{"compound": "the gas-phase dissociative ionization e⁻ + NiCl2(OH2) → NiCl2⁺ + H2O + 2 e⁻", "method": "PBE0-D3(BJ)//ωB97X-D3(BJ)", "remark": "not checked against measurements; a ground state's spin is unsure", "0 K thermochemical threshold energy [eV]": 11.99}
{"compound": "Cu(111) under a methylated silica monolayer that faces it with 2 methyl groups and 2 hydroxyl groups per Si8O12 cell", "system": "a model of a low-k dielectric", "method": "rev-vdW-DF2", "remark": "not checked against measurements; an idealized interface", "work of adhesion per unit area [J/m2]": 0.163}